## cubic germanium(II) telluride (100) surface (Fm-3m), 17.9 Å thin film
r2SCAN results
remark: doubtful: it includes the strain energy of another functional's geometry
surface energy σ: 0.09 J/m^2